## Cu₂O(100) slab with 5.6 bridge-bonded OH per nm² (native Cu oxide model), HfCl4 adsorbed on a full inhibitor layer of (dimethylamino)trimethylsilane (bound by SiMe3(NMe2) + H* → SiC3H9* + C2H7N; 2.8 per nm²), in-plane cell area 1.43 nm², pressure of the gas 10 Pa
transition-state theory on r²SCAN+rVV10 results
remark: not checked against measurements; with estimated vibrations
log10 θ_mol,eq (fractional, non-reactive) at 250 °C: -10.1

## breakdown of Rh(PF₃)₃ already adsorbed on Al/Rh-terminated RhAl(110) into Rh(PF₃)₂* and PF₃*
RPBE//rev-vdW-DF2 results
barrier height from the adsorbed reactant to the transition state: 0.62 eV